## amorphous In-Ga-Zn oxide (In:Ga:Zn = 3:2:1), In atom (bonded to 6 O at 2.10 to 2.34 Å), defect-free, quenched sample 4
r²SCAN results
remark: such values missed their lab check, which had only other elements; a learned potential made the glass
quadrupole coupling C_Q of ¹¹⁵In: 183 MHz
field-gradient asymmetry η: 0.36

## non-crystalline Ga-Zn oxide of metal composition Ga:Zn = 1:2, O atom (bonded to 1 Ga and 2 Zn; 3.93 Å from the defect) at interstitial H (charge -1; as H on metal; nearest metals Ga at 1.5 Å, Ga at 2.6 Å, Zn at 2.9 Å, Zn at 3.0 Å and Ga at 3.1 Å)
r²SCAN results
remark: such values missed their lab check; a learned potential made the glass; usually not the lowest form at this charge; includes a lasting rearrangement of the glass
quadrupole coupling C_Q of ¹⁷O: 5.25 MHz
field-gradient asymmetry η: 0.37

## a shorted capacitor of polar (Pca21) Hf0.5Zr0.5O2 (001) between W(110) electrodes, 8 cation planes thick, ordered alloy, at -2% biaxial strain, bcc W strained to fit the film, abrupt single-domain model, polarization counted from cubic fluorite
TASK on r2SCAN+rVV10 geometries results
remark: the same calculation in r2SCAN+rVV10 missed its lab check; includes any change in the interface's bonding
change in the electron barrier on polarization switching (pointing away from the electrode minus toward it): -0.43 eV

## bare Cu(100), ordered monolayer of the alcohol C4H10O (R-OH → RO* + ½ H2, R = butyl), 5.26 molecules per nm², 2 per cell
r2SCAN+rVV10 on rev-vdW-DF2 geometries results
remark: this kind of calculation missed its lab check; such changes were mostly too negative
change in work function on coating: -1.30 eV

## monoclinic hafnium dioxide (space group P21/c), silicon–tantalum complex (SiHf–TaHf), charge 0, spin 1/2, about C1 symmetry, nucleus: Ta with 7 O at 1.97 to 2.24 Å, part of the defect, 4.0 Å from the atom with the most spin
r2SCAN on HSE06 geometries results
net spin on the atom (in its Voronoi cell): 0.017 electrons

## ordered Hf0.5Zr0.5O2 (space group Pc), aluminum–nitrogen complex (AlHf–NO), polar orthorhombic phase, Hf and Zr in alternate (001) planes, charge -1, spin 1/2, on the O site with 2 Hf and 1 Zr at a mean 2.11 Å, about C1 symmetry, nucleus: N with 1 Al at 1.97 Å, 1 Hf at 2.23 Å and 1 Zr at 2.25 Å, part of the defect and with the most spin
HSE results
remark: this charge is never the stable one
net p spin on the atom (in its PAW sphere): 0.535 electrons

## reaction Rh(cod)(Cp)* → Rh(cyclo[CH2CH2CHCHCH2CHCHCH])(Cp)* + H* on Rh(111) precovered with 7.6 CO per nm², 1.57 nm² cell, cod: 1,5-cyclooctadiene
harmonic transition-state theory on rev-vdW-DF2 results
remark: this method missed its lab check on clean surfaces' barriers; the barrier may be too high, as the path starts above the reactants' lowest state; may be too fast, as any rise to the separated fragments isn't counted
log10 of the forward rate constant in s⁻¹ (200 °C): 2.6
log10 of the forward rate constant in s⁻¹ (300 °C): 4.5
log10 of the forward rate constant in s⁻¹ (400 °C): 5.9

## isolated Rh atom adsorbed on the basal plane of single-layer 1T-HfS2
HSE06//r2SCAN+rVV10 results
remark: the same calculation in r2SCAN+rVV10 missed its lab check on barriers
hopping diffusion barrier in the easiest direction: 0.863 eV

## cobalt metal (space group P63/mmc), (0001) cleavage with He occupying interstitial sites on the fracture plane, 4.78 He atoms/nm² (1 per 4 primitive surface cells), charge-neutral supercell, cleaved between atomic layers 1.98 Å apart
GGA-PBEsol results
traction (at a rigid opening of 2.2 Å): 4.48 GPa

## chlorine-covered α-cristobalite SiO2(101) at 4.9 Cl atoms/nm², etch step (*O)3SiCl + HCl(g) → (*O)2SiCl2 + *OH (HCl breaking the Si-O back bond), 1.63 nm² surface cell
r2SCAN+rVV10 results
change in the cell's outward dipole (with the products adsorbed, from the surface before the step): 0.06 e Å

## non-crystalline Ga-Zn oxide of metal composition Ga:Zn = 1:1, Zn atom (bonded to 4 O; 2.85 Å from the defect) at an O vacancy holding one H (charge +1; as H on metal; the missing O was bonded to 1 Ga and 2 Zn; nearest metals Zn at 2.0 Å, Ga at 2.1 Å, Zn at 2.3 Å, Ga at 2.9 Å and Ga at 3.2 Å)
r²SCAN results
remark: such values missed their lab check; a learned potential made the glass
quadrupole coupling C_Q of ⁶⁷Zn: 19.8 MHz
field-gradient asymmetry η: 0.68

## the aqueous conversion of [Ni(NH3)(H2O)5]³⁺ (octahedral, doublet) to [Ni(NH3)(H2O)5]³⁺ (octahedral, quartet)
ωB97M-V/SMD//B3LYP-D4 with no outer waters results
remark: not checked against measurements
standard Gibbs energy change at 25 °C: 65.6 kJ/mol